We ran r²SCAN+SOC on the (001) BaPt<sub>4</sub>Si<sub>4</sub> surface (#87) (film thickness 9.2 Å) (remark: doubtful: it includes the strain energy of another functional's geometry) and found that its surface energy is 1.10 J m⁻². We ran optB86b-vdW on the (11-20) Y<sub>2</sub>CN<sub>2</sub>O<sub>2</sub> surface (#164) (film thickness 7.4 Å) and found that its EA is 2.03 eV. When the (110) Pd<sub>5</sub>AgZn<sub>4</sub> surface (#123) (film thickness 8.2 Å) is calculated with r²SCAN+rVV10, the surface energy is 1.73 J m⁻². We ran PET-OMat-S (machine-learned potential) on the (0001) Co<sub>3</sub>Si<sub>2</sub> surface (#164) (film thickness 9.3 Å) and found that its surface energy is 1.90 J m⁻². When a neutral vacant Se site (VSe) (next to 6 Pb) in MgPb<sub>5</sub>S<sub>2</sub>Se<sub>4</sub> (#2) (36 atoms per supercell, pure elements as reference) is calculated with MACE-MPA-0 (machine-learned potential), the energy of formation is 1.95 eV. When the (110) surface of W5Mo3 (P4/mmm) (11.1 Å film) is calculated with PET-OMat-S (machine-learned potential), the surface energy is 3.05 J m⁻². We ran r²SCAN on Na on the Sr site (NaSr) (10-fold site) in Sr<sub>3</sub>TiO<sub>5</sub> (#140) (site fraction 1/12) and found that its computed maximum gap around the Fermi energy is 3.851 eV and its computed energy of the lowest unoccupied state relative to the highest occupied state is 0.000 eV. When a neutral Cu-on-S antisite (5-fold site) in KThCuS3 (Cmcm) (36-atom cell, from the pure elements) is calculated with HSE06 (remark: doubtful: it includes the strain energy of another functional's geometry), the energy of formation is 5.03 eV. When a neutral vacant Al site (VAl) in MgAu<sub>8</sub>Al<sub>2</sub> (#2) (33 atoms per supercell, pure elements as reference) is calculated with SevenNet-l3i5 (machine-learned potential), the energy of formation is 1.49 eV. We ran BEEF-vdW on Sc3Ni2Ga (P4/mmm) and found that its DOS within ~0.2 eV of E<sub>F</sub> is 0.678 states/eV per atom. We ran LDA on Cd<sub>3</sub>Al<sub>2</sub>GaBi<sub>3</sub>Te<sub>3</sub> (#8) and found that its formation energy referenced to the R3m phases of CdAlBiTe and CdGaBiTe is 1.298 meV/atom. We ran r²SCAN on TiRuO<sub>3</sub> (#11) and found that its computed minimum direct energy gap is 1.113 eV. We ran r²SCAN+SOC on the (001) surface of SrIr4Ga2Ge4 (I-42m) (4.5 Å film) and found that its E<sub>vac</sub> − E<sub>F</sub> is 4.86 eV. When the (100) Fe<sub>3</sub>Pt surface (#139) (film thickness 3.7 Å) is calculated with HSE06, the computed bandgap energy is 0.00 eV. We ran PBEsol on the (100) ScCoBN surface (#129) (film thickness 9.9 Å) and found that its surface energy is 2.63 J m⁻². We ran r²SCAN+SOC on the (110) ScHfCu surface (#107) (film thickness 8.9 Å) and found that its DOS within ~0.2 eV of E<sub>F</sub> is 0.987 states/eV per atom. We ran optB88-vdW on Ga on the Zn site (GaZn) in La<sub>2</sub>Pt<sub>3</sub>Zn<sub>2</sub> (#11) (site fraction 1/8) and found that its DOS within ~0.4 eV of E<sub>F</sub> is 0.526 states/eV per atom. When the (100) surface of In2Ga3P5 (I-4m2) (4.0 Å film) is calculated with HSE06, the EA is 3.50 eV. When a neutral vacant Cd site (VCd) (site 4 of 4) in Cd<sub>4</sub>HgZn<sub>3</sub>Se<sub>8</sub> (#156) (48-atom supercell) is calculated with r²SCAN, the mean outward displacement of first-shell atoms from the defect site is -0.272 Å and the maximum host-atom displacement Δr<sub>max</sub> is 0.306 Å. We ran HSE06 on In<sub>2</sub>Se (diindium selenide) (#12) and found that its DOS within ~0.4 eV of E<sub>F</sub> is 0.122 states/eV per atom. We ran LDA on SnSbAs<sub>2</sub> (#160) (remark: doubtful: it includes the strain energy of another functional's geometry) and found that its heat of formation is 0.05 eV atom⁻¹. When the (100) Mn<sub>2</sub>FeCo surface (#119) (film thickness 6.9 Å) is calculated with r²SCAN, the DOS within ~0.2 eV of E<sub>F</sub> is 0.996 states/eV per atom, the spin polarization P close to the Fermi level is -7.88 % and the maximum spin magnetic moment on a single atom is 3.802 μB. We ran r²SCAN on neutral antisite Pt on the Zr sublattice (PtZr) in Zr<sub>4</sub>PtSi (#124) (24-atom supercell) and found that its DOS within ~0.4 eV of E<sub>F</sub> is 0.839 states/eV per atom. When the (110) Pb<sub>3</sub>Sn<sub>3</sub>SeTe<sub>5</sub> surface (#10) (film thickness 11.6 Å) is calculated with HISS, the computed minimum direct energy gap is 0.689 eV. When Mg2ZnSi (Amm2) is calculated with PET-OMAD-S (machine-learned potential), the heat of formation is -0.08 eV atom⁻¹. We ran r²SCAN on the (010) PtPd<sub>5</sub> surface (#12) (film thickness 12.4 Å) and found that its surface energy is 1.79 J m⁻². When S on the I site (SI) (site 2 of 2) in Na<sub>5</sub>BrI<sub>4</sub> (#139) (site fraction 1/12) is calculated with r²SCAN, the substitution energy is 2.48 eV. When Zr<sub>3</sub>Ag<sub>5</sub> (#123) is calculated with PBEsol, the B<sub>0</sub> is 112 GPa. When a neutral O vacancy (site 4 of 8) in W3MoO8 (Cm) (36-atom cell) is calculated with HSEsol, the DOS within ~0.4 eV of E<sub>F</sub> is 0.142 states/eV per atom. We ran rev-vdW-DF2 on Ti3Fe2Ru4Si3 (Imm2) and found that its formation energy referenced to the Fm-3m phases of TiFe<sub>2</sub>Si and TiRu<sub>2</sub>Si is 30.54 meV/atom. We ran MACE-MPA-0 (machine-learned potential) on Mn<sub>2</sub>FeGa (#225) and found that its mean atomic volume is 12.6 Å3/atom. When the (11-20) SrAl surface (#166) (film thickness 4.5 Å) is calculated with PBEsol, the surface energy is 0.70 J m⁻².